defect chalcopyrite ZnGa2S4 (I-4); DFT-PBEsol; energy difference ΔE with respect to the P-42m phase: -6.56 meV per atom